compound & case & theory & remark & result \\
\hline
Pt(111)/Pca2_1-Hf$_{0.5}$Zr$_{0.5}$O$_{2}$(111)/Pt(111) junction in short circuit & 6 cation planes thick, ordered alloy, fcc Pt strained to fit the film, abrupt single-domain model, polarization counted from cubic fluorite, with La in place of all the outermost cations and 1/2 O removed for each outermost cation at its top interface, polarized away from the top interface & r²SCAN+rVV10 & the same calculation in HSE06 missed its lab check & electron barrier (interface that the polarization points away from) 3.35 eV; electron barrier (interface that the polarization points toward) 2.34 eV; hole barrier (interface that the polarization points away from) 1.14 eV; hole barrier (interface that the polarization points toward) 2.15 eV \\
a shorted capacitor of tetragonal (P4mm) KNbO3 (001) between Pt(001) electrodes & 16 cation planes thick, ending in NbO2 below and KO above, fcc Pt strained to fit the film, abrupt single-domain model, polarized toward the top interface & TASK on r²SCAN+rVV10 geometries & the same calculation in HSE06 missed its lab check; a band edge is near the Fermi level in r2SCAN+rVV10, so carriers may spill into the film & electron barrier (interface that the polarization points away from) 0.20 eV; electron barrier (interface that the polarization points toward) 0.22 eV; hole barrier (interface that the polarization points away from) 2.24 eV; hole barrier (interface that the polarization points toward) 2.23 eV \\
a shorted capacitor of wurtzite Al0.86B0.14N (0001) between W-ended WN(0001) electrodes & 8 cation planes thick, ordered alloy with zigzag chains of the rarer cation, NiAs-type WN strained to fit the film, single domain & PBEsol on r²SCAN+rVV10 geometries & the same calculation in HSE06 missed its lab check; the electrode is strained by up to 5.5%; an interface reacted & electron barrier (interface that the polarization points away from) 1.84 eV; electron barrier (interface that the polarization points toward) 2.12 eV; hole barrier (interface that the polarization points away from) 2.59 eV; hole barrier (interface that the polarization points toward) 2.31 eV \\
shorted Hf$_{0.5}$Zr$_{0.5}$O$_{2}$ FeCAP (Pca21 phase, (001) orientation) with RuAl(110) on both sides & 8 cation planes thick, ordered alloy, CsCl-type RuAl strained to fit the film, abrupt single-domain model, polarization counted from cubic fluorite, with 1/2 O removed and 1/2 F added for each outermost cation at its top interface, polarized toward the top interface & RPBE on r²SCAN+rVV10 geometries & the same calculation in HSE06 missed its lab check & electron barrier (interface that the polarization points away from) 1.49 eV; electron barrier (interface that the polarization points toward) 2.04 eV; hole barrier (interface that the polarization points away from) 2.67 eV; hole barrier (interface that the polarization points toward) 2.12 eV \\
a shorted capacitor of polar (Pca21) Hf0.5Zr0.5O2 (001) between W(110) electrodes & 8 cation planes thick, ordered alloy, bcc W strained to fit the film, abrupt single-domain model, polarization counted from cubic fluorite, with Sc in place of all the outermost cations and 1/2 O removed for each outermost cation at its top interface, polarized away from the top interface & HSE06 band edges on the r²SCAN+rVV10 line-up & this method missed its lab check & electron barrier (interface that the polarization points away from) 2.82 eV; electron barrier (interface that the polarization points toward) 2.45 eV; hole barrier (interface that the polarization points away from) 2.96 eV; hole barrier (interface that the polarization points toward) 3.32 eV \\
zero-bias (short-circuit) wurtzite GaN(0001) capacitor with two NiO$_{2}$-terminated LaNiO$_{3}$(001) contacts & 8 cation planes, cubic perovskite LaNiO$_{3}$ electrodes strained to the film, single domain & spin-polarized r²SCAN+rVV10 on geometries relaxed without spin & the same calculation in HSE06 missed its lab check; an electrode reconstructed; an interface reacted; sensitive to spin; in GaN, electron barriers came out too high and hole barriers too low & electron barrier (interface that the polarization points away from) 1.20 eV; electron barrier (interface that the polarization points toward) 0.88 eV; hole barrier (interface that the polarization points away from) 1.12 eV; hole barrier (interface that the polarization points toward) 1.45 eV \\
a shorted capacitor of polar (Pca21) HfO2 (001) between W(110) electrodes & 8 cation planes thick, bcc W strained to fit the film, abrupt single-domain model, polarization counted from cubic fluorite, with 1/2 N added for each outermost cation at its top interface, polarized away from the top interface & RPBE on r²SCAN+rVV10 geometries & the same calculation in HSE06 missed its lab check & electron barrier (interface that the polarization points away from) 1.80 eV; electron barrier (interface that the polarization points toward) 2.19 eV; hole barrier (interface that the polarization points away from) 2.78 eV; hole barrier (interface that the polarization points toward) 2.39 eV \\
a shorted capacitor of tetragonal (P4mm) KNbO3 (001) between Ir-ended IrAl(001) electrodes & 16 cation planes thick, ending in NbO2 below and KO above, CsCl-type IrAl strained to fit the film, abrupt single-domain model, polarized toward the top interface, reached by spontaneous reversal from the opposite polarity & TASK on r²SCAN+rVV10 geometries & the same calculation in HSE06 missed its lab check; the electrode is strained by up to 6.1%; sensitive to the k-mesh; carriers spilled into the film in r2SCAN+rVV10, so barriers and fields reflect a pinned band edge, not the interface & electron barrier (interface that the polarization points away from) 0.27 eV; electron barrier (interface that the polarization points toward) -0.30 eV; hole barrier (interface that the polarization points away from) 2.17 eV; hole barrier (interface that the polarization points toward) 2.74 eV \\
short-circuited TaN(111)/Hf$_{0.5}$Zr$_{0.5}$O$_{2}$(001)/TaN(111) capacitor with a polar Pca2_1 film and Ta-terminated electrodes & 8 cation planes thick, ordered alloy, rock-salt TaN strained to fit the film, abrupt single-domain model, polarization counted from cubic fluorite, with 1/2 O removed and 1/2 F added for each outermost cation at its top interface, polarized away from the top interface & RPBE on r²SCAN+rVV10 geometries & the same calculation in HSE06 missed its lab check & electron barrier (interface that the polarization points away from) 1.04 eV; electron barrier (interface that the polarization points toward) 1.58 eV; hole barrier (interface that the polarization points away from) 3.13 eV; hole barrier (interface that the polarization points toward) 2.60 eV \\
a shorted capacitor of wurtzite Al0.67Sc0.33N (0001) between Pt(111) electrodes & 8 cation planes thick, ordered alloy with zigzag chains of the rarer cation, fcc Pt strained to fit the film, single domain, with 1/3 F added for each outermost cation at its top interface, polarized away from the top interface & RPBE on r²SCAN+rVV10 geometries & the same calculation in HSE06 missed its lab check; an interface reacted & electron barrier (interface that the polarization points away from) 1.85 eV; electron barrier (interface that the polarization points toward) 1.97 eV; hole barrier (interface that the polarization points away from) 1.16 eV; hole barrier (interface that the polarization points toward) 1.04 eV \\
orthorhombic (Pca2_1) HfO$_{2}$(001) ferroelectric capacitor with Mo(110) electrodes at zero bias & 8 cation planes thick, bcc Mo strained to fit the film, abrupt single-domain model, polarization counted from cubic fluorite, with 1/2 O added and 1/2 H added for each outermost cation at its top interface, polarized away from the top interface & r²SCAN+rVV10 & the same calculation in HSE06 missed its lab check & electron barrier (interface that the polarization points away from) 1.96 eV; electron barrier (interface that the polarization points toward) 2.37 eV; hole barrier (interface that the polarization points away from) 3.01 eV; hole barrier (interface that the polarization points toward) 2.60 eV \\
a shorted capacitor of polar (Pca21) ZrO2 (001) between Mo(110) electrodes & 8 cation planes thick, bcc Mo strained to fit the film, abrupt single-domain model, polarization counted from cubic fluorite, with 1/2 O added for each outermost cation at its top interface, polarized toward the top interface & RPBE on r²SCAN+rVV10 geometries & the same calculation in HSE06 missed its lab check & electron barrier (interface that the polarization points away from) 1.23 eV; electron barrier (interface that the polarization points toward) 1.21 eV; hole barrier (interface that the polarization points away from) 2.72 eV; hole barrier (interface that the polarization points toward) 2.74 eV \\
orthorhombic (Pca2_1) HfO$_{2}$(111) ferroelectric capacitor with Ru(0001) electrodes at zero bias & 6 cation planes thick, hcp Ru strained to fit the film, abrupt single-domain model, polarization counted from cubic fluorite, with 1/2 O added and 1/2 H added for each outermost cation at its top interface, polarized away from the top interface & HSE06 band edges on the r²SCAN+rVV10 line-up & this method missed its lab check & electron barrier (interface that the polarization points away from) 2.98 eV; electron barrier (interface that the polarization points toward) 2.78 eV; hole barrier (interface that the polarization points away from) 3.12 eV; hole barrier (interface that the polarization points toward) 3.32 eV \\
wurtzite ZnO(0001) slab between two NiAl(110) contacts held at equal potential & monodomain ferroelectric 8 cation layers thick, CsCl-type NiAl constrained to its in-plane lattice, abrupt interfaces & LDA on r²SCAN+rVV10 geometries & the same calculation in HSE06 missed its lab check; carriers spilled into the film in r2SCAN+rVV10, so barriers and fields reflect a pinned band edge, not the interface & electron barrier (interface that the polarization points away from) -1.05 eV; electron barrier (interface that the polarization points toward) -0.17 eV; hole barrier (interface that the polarization points away from) 1.81 eV; hole barrier (interface that the polarization points toward) 0.92 eV \\
orthorhombic (Pca2_1) Hf$_{0.5}$Zr$_{0.5}$O$_{2}$(001) ferroelectric capacitor with Mo(110) electrodes at zero bias & 8 cation planes thick, ordered alloy, bcc Mo strained to fit the film, abrupt single-domain model, polarization relative to cubic fluorite, Nb replacing the metal in the top electrode's first plane, P pointing toward the top interface & PBEsol with a finer k-mesh on r²SCAN+rVV10 geometries & the same calculation in HSE06 missed its lab check & electron barrier (interface that the polarization points away from) 1.34 eV; electron barrier (interface that the polarization points toward) 1.00 eV; hole barrier (interface that the polarization points away from) 2.71 eV; hole barrier (interface that the polarization points toward) 3.05 eV \\
short-circuited TiN(111)/Hf$_{0.5}$Zr$_{0.5}$O$_{2}$(001)/TiN(111) capacitor with a polar Pca2_1 film and Ti-terminated electrodes & single-domain ordered alloy with 8 cation layers, abrupt contacts to rock-salt TiN strained to the film's lattice, zero of polarization at cubic fluorite, polarized away from the top contact, where 1/2 F is added per outermost cation & LDA on r²SCAN+rVV10 geometries & the same calculation in HSE06 missed its lab check & electron barrier (interface that the polarization points away from) 0.55 eV; electron barrier (interface that the polarization points toward) 0.31 eV \\
(0001)-oriented wurtzite-type ZnO between Re(0001) electrodes at zero bias & 8-cation-plane film, A3 (hcp) Re strained to the film's in-plane lattice, single domain & LDA on r²SCAN+rVV10 geometries & the same calculation in HSE06 missed its lab check; an interface reacted; a band edge is near the Fermi level in r2SCAN+rVV10, so carriers may spill into the film & electron barrier (interface that the polarization points away from) -0.94 eV; electron barrier (interface that the polarization points toward) -0.24 eV; hole barrier (interface that the polarization points away from) 1.69 eV; hole barrier (interface that the polarization points toward) 0.99 eV \\
FE Hf$_{0.5}$Zr$_{0.5}$O$_{2}$(001) (Pca2_1) between Si-terminated CoSi$_{2}$(001) plates with no voltage across them & 8 cation planes thick, ordered alloy, fluorite-type CoSi2 strained to fit the film, abrupt single-domain model, polarization counted from cubic fluorite, with 1 O added for each outermost cation at its top interface, polarized away from the top interface & LDA on r²SCAN+rVV10 geometries & the same calculation in HSE06 missed its lab check; the electrode is strained by up to 5.1% & electron barrier (interface that the polarization points away from) 1.14 eV; electron barrier (interface that the polarization points toward) 1.20 eV; hole barrier (interface that the polarization points away from) 2.83 eV; hole barrier (interface that the polarization points toward) 2.77 eV \\
a shorted capacitor of wurtzite Zn0.67Mg0.33O (0001) between N-ended WN(0001) electrodes & 8 cation planes thick, ordered alloy with zigzag chains of the rarer cation, NiAs-type WN strained to fit the film, abrupt single-domain model & LDA on r²SCAN+rVV10 geometries & the same calculation in HSE06 missed its lab check; an electrode reconstructed; carriers spilled into the film in r2SCAN+rVV10, so barriers and fields reflect a pinned band edge, not the interface & electron barrier (interface that the polarization points away from) 1.78 eV; electron barrier (interface that the polarization points toward) 1.23 eV; hole barrier (interface that the polarization points away from) -0.10 eV; hole barrier (interface that the polarization points toward) 0.46 eV \\
wurtzite Ga$_{0.67}$Sc$_{0.33}$N(0001) capacitor with B-terminated TiB$_{2}$(0001) electrodes under short-circuit boundary conditions & N = 8 cation planes, zigzag-chain ordering of the minority cation, TiB$_{2}$ (AlB$_{2}$ type) strained to the film, monodomain & RPBE on r²SCAN+rVV10 geometries & the same calculation in HSE06 missed its lab check; the electrode is strained by up to 5.3%; an electrode reconstructed; an interface reacted & electron barrier (interface that the polarization points away from) 1.53 eV; electron barrier (interface that the polarization points toward) 2.41 eV; hole barrier (interface that the polarization points away from) 1.63 eV; hole barrier (interface that the polarization points toward) 0.76 eV \\
short-circuited Mo(110)/wurtzite Al$_{0.67}$Sc$_{0.33}$N(0001)/Mo(110) capacitor & 8 cation planes thick, ordered alloy with zigzag chains of the rarer cation, bcc Mo strained to fit the film, abrupt single-domain model, with 1/3 H added for each outermost cation at its top interface, polarized away from the top interface & HSE06 band edges on the r²SCAN+rVV10 line-up & this method missed its lab check & electron barrier (interface that the polarization points away from) 1.43 eV; electron barrier (interface that the polarization points toward) 1.75 eV; hole barrier (interface that the polarization points away from) 2.79 eV; hole barrier (interface that the polarization points toward) 2.47 eV \\
short-circuited IrO$_{2}$(100)/Hf$_{0.5}$Zr$_{0.5}$O$_{2}$(001)/IrO$_{2}$(100) capacitor with a polar Pca2_1 film and O-terminated electrodes & 8 cation planes thick, ordered alloy, rutile IrO2 strained to fit the film, abrupt single-domain model, polarization counted from cubic fluorite, with 1/2 N added for each outermost cation at its top interface, polarized away from the top interface & spin-polarized r²SCAN+rVV10 on geometries relaxed without spin & the same calculation in HSE06 missed its lab check; an electrode reconstructed & electron barrier (interface that the polarization points away from) 2.96 eV; electron barrier (interface that the polarization points toward) 1.59 eV; hole barrier (interface that the polarization points away from) 1.60 eV; hole barrier (interface that the polarization points toward) 2.98 eV \\
metal–ferroelectric–metal stack (P4mm BaTiO$_{3}$ (001) film, CoAl (001) electrodes with Co termination, short-circuited) & single-domain BaO-terminated slab, 17 cation layers thick, CsCl-type CoAl constrained to the slab's in-plane lattice, abrupt contacts & PBEsol in Quantum ESPRESSO on r²SCAN+rVV10 geometries & the same calculation in HSE06 missed its lab check; sensitive to spin; carriers spilled into the film in r2SCAN+rVV10, so barriers and fields reflect a pinned band edge, not the interface & electron barrier (interface that the polarization points away from) 0.39 eV; electron barrier (interface that the polarization points toward) -0.20 eV; hole barrier (interface that the polarization points away from) 1.42 eV; hole barrier (interface that the polarization points toward) 2.01 eV \\
short-circuited TaC(111)/Ga$_{0.67}$Sc$_{0.33}$N(0001)/TaC(111) capacitor with a wurtzite film and C-terminated electrodes & monodomain ordered-alloy ferroelectric (zigzag minority-cation chains) 8 cation layers thick, B1 TaC constrained to its in-plane lattice, abrupt interfaces & r²SCAN+rVV10 & the same calculation in HSE06 missed its lab check & electron barrier (interface that the polarization points away from) 1.89 eV; electron barrier (interface that the polarization points toward) 2.22 eV; hole barrier (interface that the polarization points away from) 1.62 eV; hole barrier (interface that the polarization points toward) 1.28 eV \\
short-circuited CoAl(001)/Zn$_{0.67}$Mg$_{0.33}$O(0001)/CoAl(001) capacitor with a wurtzite film and Al-terminated electrodes & N = 8 cation planes, zigzag-chain ordering of the minority cation, CoAl (CsCl type) strained to the film, monodomain & HSE06 band edges on the r²SCAN+rVV10 line-up & this method missed its lab check; an interface reacted; sensitive to the k-mesh; carriers spilled into the film in r2SCAN+rVV10, so barriers and fields reflect a pinned band edge, not the interface & electron barrier (interface that the polarization points away from) -0.02 eV; electron barrier (interface that the polarization points toward) -0.19 eV; hole barrier (interface that the polarization points away from) 3.48 eV; hole barrier (interface that the polarization points toward) 3.65 eV \\
short-circuited capacitor of tetragonal P4mm PbZr$_{0.5}$Ti$_{0.5}$O$_{3}$(001) with TiN(001) electrodes & 16 cation planes thick, ending in (Zr,Ti)O2 below and PbO above, ordered alloy, rock-salt TiN strained to fit the film, abrupt single-domain model, polarized toward the top interface & HSE06 band edges on the r²SCAN+rVV10 line-up & this method missed its lab check; the electrode is strained by up to 5.5%; sensitive to spin & electron barrier (interface that the polarization points away from) 0.62 eV; electron barrier (interface that the polarization points toward) 0.69 eV; hole barrier (interface that the polarization points away from) 2.91 eV; hole barrier (interface that the polarization points toward) 2.84 eV \\